DFT results

According to HSE06, Ag2SO3 (space group P2_1/c) has a theoretical lowest direct bandgap of 3.48 eV. Experimentally, it has an optical gap of 3.31 eV (powder, UV-vis diffuse reflectance).